Cu2O(111) (clean surface), C atom (bonded to 3 H and N; one of 4 alike) of intact adsorbed SiMe2(NMe2)2, surface coverage 0.81 nm⁻² | HSE06 ΔSCF on r2SCAN+rVV10 geometries (remark: not checked against measurements; another termination may be more stable; the surface is metastable, as it has a lower form) | core-level C 1s binding-energy shift (relative to C bonded to 3 H and N in gaseous SiMe2(NMe2)2) -0.09 eV
hydroxylated α-Al2O3(0001), with 15.3 bridging OH per nm², C atom (in a molecule with no bond to the surface; bonded to 2 H, N and C) of intact adsorbed (3-aminopropyl)triethoxysilane, coverage 0.73 per nm² | PBEsol ΔSCF on r2SCAN+rVV10 geometries (remark: not checked against measurements) | core-level C 1s binding-energy shift (relative to C bonded to 2 H, N and C in gaseous APTES) -0.31 eV
bare (001) surface of C54-TiSi2, C atom (bonded to H, 2 C and Zr; one of 5 alike) of intact adsorbed ZrCp(NMe2)3, surface coverage 0.64 nm⁻² | RPBE ΔSCF on r2SCAN+rVV10 geometries (remark: not checked against measurements; the thin slab distorts; the surface is metastable, as it has a lower form; at best metastable, as a reacted form is lower; a charge-transfer final state, so the main line may lie higher) | core-level C 1s binding-energy shift (relative to C bonded to H, 2 C and Zr in gaseous ZrCp(NMe2)3, after adding the adsorbate-free surface's work function) -0.89 eV
(001)-oriented monoclinic HfO2 after surface hydroxylation (7.6 × 10¹⁴ OH/cm² in bridging sites), C atom (in C8H25HfN4; bonded to 3 H and N; C-N 1.45 Å; one of 6 alike) of reacted Hf(NMe2)4 (turned into C8H25HfN4 (with H from the slab, on Hf and O)), surface coverage 0.95 nm⁻² | r2SCAN ΔSCF on r2SCAN+rVV10 geometries (remark: not checked against measurements; other products may be lower) | core-level C 1s binding-energy shift (relative to C bonded to 3 H and N in gaseous Hf(NMe2)4, a mean over 8 such atoms) 0.12 eV | initial-state part of the C 1s shift (relative to C bonded to 3 H and N in gaseous Hf(NMe2)4, a mean over 8 such atoms) 1.03 eV | final-state (screening) part of the C 1s shift (relative to C bonded to 3 H and N in gaseous Hf(NMe2)4, a mean over 8 such atoms) -0.91 eV
(101) surface of α-cristobalite SiO2 with a single-silanol density of 4.9 nm⁻², C atom (in a molecule with no bond to the surface; bonded to 2 H, N and C; one of 4 alike) of intact adsorbed Zr(NEtMe)4, surface coverage 0.61 nm⁻² | PBEsol ΔSCF on r2SCAN+rVV10 geometries (remark: not checked against measurements; at best metastable, as a reacted form is lower) | core-level C 1s binding-energy shift (relative to C bonded to 2 H, N and C in gaseous Zr(NEtMe)4) 0.14 eV
bare Si0.5Ge0.5(100) slab with surface dimers buckled in a p(2 × 2) pattern, C atom (bonded to H and 2 C, and to Si of the surface) of intact adsorbed RuCp2, surface coverage 0.82 nm⁻² | PBEsol ΔSCF on r2SCAN+rVV10 geometries (remark: not checked against measurements; one random arrangement of the alloy; partly dissociated, with a bond stretched by over 18%) | core-level C 1s binding-energy shift (relative to C bonded to H, 2 C and Ru in gaseous RuCp2) -0.91 eV
bare Ru(0001) surface, C atom (bonded to H, 2 C and Co; C-C 1.46 Å, C-Co 2.11 Å) of intact adsorbed CoCp2, surface coverage 0.99 nm⁻² | PBEsol ΔSCF on r2SCAN+rVV10 geometries (remark: not checked against measurements; may be in another magnetic state) | core-level C 1s binding-energy shift (relative to C bonded to 4 H in gaseous CH4, after adding the adsorbate-free surface's work function) -0.52 eV
bare (111) slab of bixbyite-phase In2O3, C atom (bonded to 3 H and N; C-N 1.44 Å) of intact adsorbed HfCp(NMe2)3, surface coverage 0.56 nm⁻² | HSE06 ΔSCF on r2SCAN+rVV10 geometries (remark: not checked against measurements; at best metastable, as a reacted form is lower) | core-level C 1s binding-energy shift (relative to C bonded to 3 H and N in gaseous HfCp(NMe2)3) -0.34 eV